Q: What does HSE06 on r2SCAN geometries give for an In atom (bonded to 5 O; 3.05 Å from the defect) at interstitial H (charge +1; as a hydroxyl; nearest metals In at 2.7 Å, Zn at 2.8 Å, In at 2.8 Å, In at 3.1 Å and In at 3.1 Å) in amorphous InGaZnO4 (cooled at 270 K/ps) (remark: such values missed their lab check, which had only other elements; a learned potential made the glass; includes a lasting rearrangement of the glass)?
A: The C_Q(¹¹⁵In) is -276 MHz.

Q: What does HSE06 on r2SCAN geometries give for an In atom (bonded to 5 O; 3.11 Å from the defect) at an O vacancy holding two H (charge 0; as two H on metals; the missing O was bonded to 2 In, 1 Ga and 1 Zn; nearest metals Ga at 2.2 Å, Zn at 2.2 Å, In at 2.2 Å, In at 2.3 Å and In at 3.6 Å) in In-Ga-Zn oxide (amorphous, 10:1:1 metal atomic ratio) (remark: such values missed their lab check, which had only other elements; a learned potential made the glass; the sign means little, as η is near 1)?
A: The C_Q(¹¹⁵In) is -180 MHz.

Task: estimate the r2SCAN meta-GGA result for an In atom (bonded to 5 O; 3.77 Å from the defect) at an O vacancy holding one H (charge +1; as H on metal; the missing O was bonded to 1 In and 3 Ga; nearest metals Ga at 2.0 Å, In at 2.3 Å, Ga at 2.4 Å, Ga at 2.9 Å and In at 3.6 Å) in In-Ga-O in the amorphous phase (In:Ga at. ratio 1:5) (remark: such values missed their lab check, which had only other elements; a learned potential made the glass).
Answer: C_Q(¹¹⁵In) 295 MHz and electric field gradient asymmetry parameter 0.39

Q: What does r2SCAN meta-GGA give for an In atom (bonded to 5 O at 2.05 to 2.21 Å) in amorphous In-Ga-Zn oxide (In:Ga:Zn = 1:2:1) (defect-free, quenched sample 4) (remark: such values missed their lab check, which had only other elements; a learned potential made the glass)?
A: The C_Q(¹¹⁵In) is 331 MHz and the electric field gradient asymmetry parameter is 0.53.

Q: What does LAK on r2SCAN geometries give for an In atom (bonded to 6 O; 2.77 Å from the defect) at interstitial H (charge -1; as a hydroxyl; nearest metals Ga at 2.5 Å, Zn at 2.7 Å, In at 2.8 Å, Ga at 3.4 Å and Zn at 3.6 Å) in In-Ga-Zn oxide (amorphous, 1:1:4 metal atomic ratio) (remark: such values missed their lab check, which had only other elements; a learned potential made the glass; metals trap two of the electrons, and in HSE06 such forms are almost never as stable as charge +1; includes a lasting rearrangement of the glass)?
A: The C_Q(¹¹⁵In) is -208 MHz.

Task: estimate the LAK on r2SCAN geometries result for an In atom (bonded to 5 O; 3.85 Å from the defect) at an O vacancy (charge 0; the missing O was bonded to 3 In; nearest metals In at 1.5 Å, In at 2.0 Å, In at 2.3 Å, In at 3.4 Å and In at 3.6 Å) in am-In₂O₃ (remark: such values missed their lab check, which had only other elements; a learned potential made the glass; it may ionize in a larger cell).
Answer: C_Q(¹¹⁵In) -265 MHz

Task: estimate the r2SCAN meta-GGA result for an In atom (bonded to 4 O and 1 H; to 5 O without the defect; 2.31 Å from the defect) at an O vacancy holding one H (charge -1; as H on metal; the missing O was bonded to 2 In and 2 Zn; nearest metals Zn at 1.5 Å, Zn at 2.1 Å, In at 2.5 Å, In at 2.5 Å and In at 2.9 Å) in In-Ga-Zn oxide (amorphous, 2:1:1 metal atomic ratio) (remark: such values missed their lab check, which had only other elements; a learned potential made the glass; it may ionize in a larger cell; metals trap two of the electrons, and in HSE06 such forms are almost never as stable as charge +1; includes a lasting rearrangement of the glass).
Answer: C_Q(¹¹⁵In) -158 MHz and electric field gradient asymmetry parameter 0.55

Task: estimate the HSE06 on r2SCAN geometries result for an In atom (neighbours O at 2.09, 2.13, 2.17, 2.17 and 2.22 Å; nearest metal In at 3.23 Å; 2.77 Å from the defect) at an O vacancy (charge +2; the missing O was bonded to 3 In; nearest metals In at 2.3 Å, In at 2.4 Å, In at 2.5 Å, In at 2.8 Å and Ga at 3.7 Å) in amorphous In-Ga oxide (In:Ga = 3:1) (remark: such values missed their lab check, which had only other elements; a learned potential made the glass).
Answer: C_Q(¹¹⁵In) 264 MHz and electric field gradient asymmetry parameter 0.84

Q: What does r2SCAN meta-GGA give for an In atom (bonded to 6 O; 3.46 Å from the defect) at an O vacancy holding one H (charge -1; as H on metal; the missing O was bonded to 2 In and 2 Zn; nearest metals Ga at 1.6 Å, In at 1.6 Å, Zn at 2.1 Å, Ga at 3.2 Å and Zn at 3.4 Å) in amorphous In-Ga-Zn oxide (In:Ga:Zn = 3:1:1) (remark: such values missed their lab check, which had only other elements; a learned potential made the glass; it may ionize in a larger cell; metals trap two of the electrons, and in HSE06 such forms are almost never as stable as charge +1)?
A: The C_Q(¹¹⁵In) is -238 MHz and the electric field gradient asymmetry parameter is 0.39.

Task: estimate the HSE06 on r2SCAN geometries result for an In atom (bonded to 6 O; 2.46 Å from the defect) at interstitial H (charge -1; as a hydroxyl; nearest metals In at 2.3 Å, Zn at 2.4 Å, In at 2.5 Å, Zn at 2.5 Å and In at 2.7 Å) in In-Ga-Zn oxide (amorphous, 4:1:1 metal atomic ratio) (remark: such values missed their lab check, which had only other elements; a learned potential made the glass; it may ionize in a larger cell; metals trap two of the electrons, and in HSE06 such forms are almost never as stable as charge +1).
Answer: C_Q(¹¹⁵In) 275 MHz

Task: estimate the LAK on r2SCAN geometries result for an In atom (bonded to 5 O at 2.06 to 2.36 Å) in In-Ga-Zn oxide (amorphous, 1:3:2 metal atomic ratio) (quenched sample no. 4, free of defects) (remark: such values missed their lab check, which had only other elements; a learned potential made the glass).
Answer: C_Q(¹¹⁵In) -274 MHz

Task: estimate the HSE06 on r2SCAN geometries result for an In atom (bonded to 5 O; 3.86 Å from the defect) at interstitial H (charge -1; as H on metal; nearest metals In at 1.8 Å, In at 2.2 Å, Zn at 2.4 Å, In at 2.5 Å and In at 3.1 Å) in In-Ga-Zn oxide (amorphous, 4:2:3 metal atomic ratio) (remark: such values missed their lab check, which had only other elements; a learned potential made the glass; usually not the lowest form at this charge).
Answer: C_Q(¹¹⁵In) -136 MHz